DFT results

At the harmonic transition-state theory on RPBE//rev-vdW-DF2 level, CH3CH(O)CH2NCH2* dissociation to CH3CH(O)CH2NCH* + H* on Ni-terminated δ-Ni2Si(100) (cell axes ordered b < a < c) shows a log10 of the forward rate coefficient in s⁻¹ at 200 °C of 6.7, a log10 of the forward rate coefficient in s⁻¹ at 300 °C of 7.7, a log10 of the forward rate coefficient in s⁻¹ at 400 °C of 8.4 and a log10 kb (s⁻¹ per site, unit coverages) at 300 °C of 9.4.

According to HSE06 hybrid DFT, magnesium- and niobium-codoped wurtzite GaN, with 8.33% and 4.17% of cation sites occupied, respectively (unstressed, disorder represented by a single Ga42Mg4Nb2N48 quasirandom cell) (remark: not checked against measurements) has an a-axis lattice parameter of 3.211 angstrom and a unit-cell dimension along the c axis of 5.194 angstrom.

According to optB88-vdW//rev-vdW-DF2, Mo(NH2)Br4* on the Mo/N-terminated β-Mo2N(001) surface (remark: the same calculation in rev-vdW-DF2 missed its lab check) has a formation energy (reference phases: Mo(s), HBr(g), NH3(g), H2(g)) of -7.95 eV.

According to PBE0-D3(BJ)/SMD//B3LYP-D4, the aqueous cleavage of the Si-N bond of Si(NHSiH3)F2-NHSiH3 (a cluster model of silicon nitride) by F⁻ (3 further explicit waters, etchant at 1 mol/L, associative path) (remark: this method missed its lab check; ωB97M-V's Si-N barriers are far below those from measured etch rates) has a Gibbs free energy barrier at 25 °C (largest rise from the reactants or any preceding minimum, including off-path minima) of 61.9 kJ/mol and a log10(k_Eyring/s⁻¹) per bond at 25 °C with 1 mol/L etchant of 1.9.

At the PW6B95-D3(BJ)//ωB97X-D3(BJ) level, the gas-phase reaction CH3CH2SH + Si(OH)(OSiH3)3 → H2O + Si(OSiH3)3(SCH2CH3) (second reactant: a molecular model of a lone silanol; surface modeled: silica) (remark: not checked against measurements) shows an enthalpy of the singlet transition state relative to the separated reactants at 298 K of 131.0 kJ/mol.

According to optB88-vdW//rev-vdW-DF2, RuCl2(CO) adsorbed on Ru(0001) precovered with 5.9 N per nm² (1.02 nm² cell) (remark: the same calculation in rev-vdW-DF2 missed its lab check on clean surfaces; the layer rearranges into a higher form than its reference, and a lower one may exist; an adsorbed state may be short-lived) has a shift in adsorption energy vs. the clean surface (positive if weaker) of 0.93 eV.

At the r²SCAN ΔSCF level, a Zr–C defect pair (ZrSi–CO) in α-quartz silicon dioxide [P3221, no. 154] (charge +2, atom: Zr with 5 O at 1.88 to 2.57 Å and 1 C at 2.24 Å, part of the defect) (remark: such values missed their lab check, which had only other elements) shows a Zr 3d XPS chemical shift vs. Zr on the Si site (q = 0) of 2.14 eV, an initial-state contribution to the Zr 3d core-level shift relative to substitutional Zr on the Si site in charge state 0 of 2.61 eV and a core-hole screening contribution to the Zr 3d binding-energy shift with respect to substitutional Zr_Si with charge 0 of -0.47 eV.

At the B3LYP-D4/C-PCM level, the second intermediate in the aqueous cleavage of the Si-O bond of SiF3-OSiH3 (a cluster model of SiO2) by water (helped by H2SO4) (3 further explicit waters, etchant at 1 mol/L, its parts already together, associative path; at this point: adduct) shows a Si-O bond distance (bond to the leaving group) of 1.683 angstrom.

At the r²SCAN+rVV10 with PBEsol's Born charges and ε∞ level, Ruddlesden-Popper Sr2HfO4 (stress-free, space group P42/ncm, the ideal Ruddlesden-Popper cell's axes a ≤ b, single domain at 0 K and fixed strain) shows an εa(0) of 22.3, a static permittivity in the b direction of 22.3 and a static dielectric constant along c of 14.0.

At the B3LYP-D4/C-PCM level, the aqueous cleavage of the Si-N bond of Si(NHSiH3)(OH)2-NHSiH3 (a cluster model of silicon nitride) by acid hydrolysis with H3O⁺ (3 further explicit waters, etchant at 1 mol/L, associative path) (remark: this method missed its lab check; ωB97M-V's Si-N barriers are far below those from measured etch rates) shows an increase in Gibbs energy at 25 °C across the pair of points setting the barrier in ωB97M-V of 58.6 kJ/mol.

At the optB88-vdW//rev-vdW-DF2 level, the surface reaction CH2CHC(ads) → CH2(ads) + CHC(ads) on Co/Si-terminated CoSi(100) with preadsorbed Si at a coverage of 15.4 nm⁻² (supercell area of 1.17 nm²) (remark: not checked against measurements; the surface itself rearranges) shows a reaction energy for separately adsorbed reactants and products of -0.15 eV.

According to DFT (PBEsol), the bcc Mo(110) / C11b MoSi2(110) junction (bottom-to-top order, 10:4 surface-cell match, maximum strain 0.7%, 4° twist between close-packed rows of successive crystals) (remark: the same calculation in r2SCAN missed its lab check; an idealized interface) has an interfacial work of adhesion, MoSi2 overlayer on Mo of 4.57 J/m^2.

According to transition-state theory with Eckart tunneling on ωB97M-V//ωB97X-D3(BJ), the gas-phase reaction between SiCl4 and SiF2 yielding the insertion product SiCl3SiClF2 (remark: this method missed its lab check on rates; may be far slower at low pressure) has a high-pressure-limit log₁₀(reaction efficiency per collision) at 100 °C of -15.9, a high-pressure-limit log₁₀(reaction efficiency per collision) at 200 °C of -13.6, a high-pressure-limit log₁₀(reaction efficiency per collision) at 300 °C of -12.1 and a high-pressure-limit log₁₀(reaction efficiency per collision) at 400 °C of -11.0.

At the r²SCAN on HSE06 geometries level, a N–C defect pair (NO–CO) in α-aluminium oxide (charge +1, spin 1, about C1 symmetry, nucleus: Al with 5 O at 1.86 to 1.99 Å and 1 C at 2.02 Å, 2.02 Å from the atom with the most spin) (remark: the ground state is unsure; the sign means little, as η is near 1) shows a quadrupole coupling constant CQ(²⁷Al) of -4.54 MHz.

According to DFT (PBEsol), rutile TiO2 with 2 Ga for Ti and 1 O vacancy in 8 formula units (lowest arrangement found, (110) film clamped to the lattice of SnO2, space group P1) (remark: not checked against measurements; for one orientation of the dopants) has an energy of the strained cell relative to the stress-free cell of 205.5 meV per formula unit, an average in-plane stress σ_avg (> 0 for tension) of 12.5 GPa, an in-plane film strain due to the basal lattice mismatch (positive if tensile) of 3.81 % and a strain applied to the film plane via the c lattice parameter (tension positive) of 8.21 %.

At the HSE06 hybrid DFT level, a vacancy–Hf defect pair (VZn–HfIn) in InGaZnO4 (indium gallium zinc oxide) [P2/m, no. 10] (Ga and Zn ordered in rows, charge 0, spin 1/2, on the In site with 6 O at a mean 2.19 Å, about C1 symmetry, nucleus: Zn with 4 O at 1.97 to 1.99 Å, 1.99 Å from the atom with the most spin) (remark: this charge is never the stable one) shows a zinc-67 nuclear quadrupole coupling constant (NQCC) of 10.4 MHz, an EFG asymmetry parameter η of 0.42, a Voronoi spin population of the atom of 0.001 electrons, a spin-up minus spin-down s occupation in the atom's PAW sphere of -0.004 electrons, a p-orbital spin population in the atom's PAW sphere of -0.006 electrons and a Nd↑ − Nd↓ in the atom's PAW sphere of 0.010 electrons.

According to ωB97M-V/SMD//B3LYP-D4 with no outer waters, aqueous [NbO(C2H4NO2)(OH)2(H2O)] (distorted octahedral, singlet, ligand bound by 1 amine N and 1 carboxyl O; ligand, in any protonation state: glycinate) has a Wiberg bond index (WBI) for Nb–O(carboxyl) of 0.48, a Nb–N(amino) WBI of 0.33, a Wiberg bond index for Nb–O(oxido) of 1.87, a WBO(Nb–OH) of 0.84 and a niobium–water Wiberg bond order (WBO) of 0.17.

At the a collision-limit estimate on r²SCAN-D4//PBE0-D3(BJ) level, the gas-phase reaction Zn(mmp)2 → Zn(mmp) + mmp (mmp: 1-methoxy-2-methyl-2-propoxo) (remark: not checked against measurements) shows a log₁₀ of the upper-bound high-pressure-limit rate coefficient in s⁻¹ at 200 °C of -19.6, a log₁₀ of the upper-bound high-pressure-limit rate coefficient in s⁻¹ at 300 °C of -12.4 and a log₁₀ of the upper-bound high-pressure-limit rate coefficient in s⁻¹ at 400 °C of -7.3.

At the HSE06-D3(BJ)//r²SCAN+rVV10 level, the etch step *OH + *OH → *O + H2O(g) (H2O forming from OH and a neighbouring OH; once the site has reacted with 2 HBr) on bare MgO(100) (1.41 nm² cell) (remark: the initial surface may have a lower form) shows a calculated electronic gap of the starting thin slab model, counting surface states of 4.34 eV, a position of the slab's highest filled level prior to reaction, with the vacuum level set to zero of -7.30 eV and a pre-reaction lowest unoccupied energy level of the slab with respect to vacuum of -2.96 eV.

According to harmonic transition-state theory on rev-vdW-DF2, the reaction NH3* → NH2* + H* on Rh(111) precovered with 6.0 N per nm² (1.01 nm² cell) (remark: this method missed its lab check on clean surfaces' barriers; the layer rearranges into a lower form than its reference; the layer has a lower arrangement that the search missed) has a log10 kb (s⁻¹ per site, unit coverages) at 300 °C of 5.6.

At the r²SCAN+rVV10 level, the reaction H2(g) + C2H5* → H* + C2H6(g) (exchange with a surface group; the molecule's H atom bonds to the surface group's C atom, and the rest of the molecule stays on the surface) at a surface Ga atom on H-terminated GaN(0001) apart from the reaction site (0.75 ML H coverage, H on an adjacent Ga, 1.05 nm² surface cell) shows a R(H-C) in the transition-state geometry, new bond of 1.55 angstrom, a TS bond length of the H–H bond that is cleaved of 0.95 angstrom, a TS bond length of the Ga–C bond that is cleaved of 2.14 angstrom and a lower bound on the imaginary vibrational wavenumber of the transition state of 801 1/cm.

According to PBE0-D3(BJ)/SMD//B3LYP-D4, the aqueous cleavage of the Ti-N bond of Ti(OH)3-NHTi(OH)3 (a cluster model of the oxidised surface of a nitride of Ti) by HF2⁻ with NH4⁺ (3 more waters included explicitly, 1 mol dm⁻³ etchant with its components already associated, metal first takes up the new ligand) (remark: this method missed its lab check; the metal has fewer neighbors than in many solids, so may react far more easily than its film; the metal may hold too few waters; ωB97M-V's barriers on metals are below measured ones; forms with a further bridge, which can be much lower, were left out) has an activation free energy at 25 °C (largest rise from the reactants or any earlier minimum) of 30.2 kJ/mol and a common logarithm of the transition-state theory (TST) rate per bond per second with 1 molar pre-associated etchant at 25 °C of 7.5.

According to RPBE on rescaled PBEsol geometries, (0001) cleavage through a layer of substitutional As on Co sites in Co (cobalt metal) [P63/mmc, no. 194] (Γ_As = 4.78 nm⁻² (1 per 4 primitive 2D cells), cell charge q = 0, cleaved between atomic planes spaced by 1.98 Å) (remark: not checked against measurements) has a relaxed cleavage energy (sum over both faces) of 2.80 J/m^2.

According to CCSD(T)//PBE0-D3(BJ), the gas-phase reaction Y(NMe2)3 → Y(NMe2)2 + NMe2 (remark: not checked against measurements) has an enthalpy of bond dissociation at 298 K of 347.4 kJ/mol.

At the rev-vdW-DF2 level, CH3NHCH(ads) → CH3NHC(ads) + H(ads) on the Ni(111) surface (remark: this method missed its lab check) shows a transition-state energy relative to the adsorbed reactant of 0.16 eV.

At the r2SCAN meta-GGA level, an isolated [0001] nanowire with a diameter of 1.06 nm, made of WC (tungsten monocarbide) [P-6m2, no. 187] (24 atoms per unit cell, composition W12C12, T = 300 K, transport along the wire axis) (remark: not checked against measurements; magnetic here, unlike the bulk, perhaps spuriously; functionals differ widely on its moments) shows a ballistic conductance G with a rigid -0.2 eV shift of the Fermi level of 4.24 G₀, a ballistic conductance G with a rigid -0.1 eV shift of the Fermi level of 4.57 G₀, a ballistic conductance G with a rigid +0.1 eV shift of the Fermi level of 8.75 G₀ and a ballistic conductance G with a rigid +0.2 eV shift of the Fermi level of 8.83 G₀.

According to RPBE//rev-vdW-DF2, Al(N(CH3)2)Cl* → AlCl* + N(CH3)2* on the Al/Sc-terminated Al3Sc(111) surface has a transition-state energy relative to the adsorbed reactant of 0.58 eV.

At the PBEsol on HSE06 geometries level, interstitial W in monoclinic HfO2 [P21/c] (charge +3, spin 1/2, about C1 symmetry) shows a total spin population on the Hf atoms of 0.14 electrons, a total spin population on the O atoms of 0.32 electrons and a total spin population on the W atoms of 0.54 electrons.

At the r²SCAN+rVV10 level, single Pd atom on suspended pristine single-layer h-BN, 2% biaxial tension applied (remark: not checked against measurements) shows an energy barrier for passing through the monolayer from the landing site of 6.86 eV.

At the rev-vdW-DF2 level, a surface-bound NH3 layer on (010)-oriented ScSi with scandium–silicon termination (unit cell with c < a < b) (supercell area of 1.16 nm²) (remark: not checked against measurements; at best metastable in rev-vdW-DF2; the program warned about an electronic state) shows an average adsorption energy per adsorbate at a coverage of 8.6 nm⁻² (negative if bound) of -0.71 eV.

At the r²SCAN+rVV10//rev-vdW-DF2 level, CHCHCHCHCH_ad → CHCHCCHCH_ad + H_ad on TiSi2(021) (C49 phase, Si termination, axes b > c > a) (remark: not checked against measurements) shows a reaction energy for separately adsorbed reactants and products of -1.05 eV.

At the r²SCAN+rVV10 level, bis(ethylbenzene)molybdenum adsorbed on a full inhibitor layer of pyridine (bound by pyridine → C5H4N* + ½ H2; 4.6 per nm²), less one molecule per cell, on clean Mo(110) (surface cell area 1.54 nm²) (remark: not checked against measurements; a structure isn't fully relaxed) shows a molecular E_ads, negative for exothermic adsorption of -0.71 eV.